CoNiSi4 in R-3m, No. 166, +3% biaxial strain in the (10-10) plane by PW91 => DOS within ~0.4 eV of EF 0.247 states/eV per atom
MoO9W2 in P4/mmm, No. 123 by DFT-PBEsol => DOS within ~0.4 eV of EF 0.110 states/eV per atom
Rh3Cu4Al5 in Cmm2 by DFT-PBEsol => DOS within ~0.4 eV of EF 0.447 states/eV per atom
TaWMo2Se8 in Pmm2, +1.12% shear strain between [100] and [001] by PBE+D3(BJ) (remark: doubtful) => DOS within ~0.4 eV of EF 0.273 states/eV per atom